DFT results

| Crystal | Theory | S(TS) − ΣS(isolated starting reactants) at 298 K and 1 bar for step 1 of 2 on the singlet path [J/(mol K)] | Change in zero-point energy from the free reactants to the transition state of step 1 of 2 on the singlet surface [kJ mol⁻¹] |
|---|---|---|---|
| the gas-phase ligand exchange Ru(CH3)Cp(CO)2 + AlCl3 → Ru(CH3)Cl(CO)2 + AlCpCl2 | ωB97X-D3(BJ) | -172.0 | -1.2 |